DFT results

We ran r2SCAN on an O atom (of a hydroxyl; neighbours In at 2.12 Å (which has 6 O), In at 2.14 Å (6 O); H at 0.980 Å; 0.98 Å from the defect) at interstitial H (charge +1; as a hydroxyl; nearest metals Ga at 2.5 Å, Ga at 2.5 Å, In at 2.7 Å, In at 2.7 Å and In at 3.0 Å) in amorphous InGaZnO4 (cooled at 3 K/ps) (remark: such values missed their lab check; a learned potential made the glass) and found that its NQCC C_Q for ¹⁷O is -5.93 MHz and its electric-field-gradient (EFG) asymmetry η is 0.83.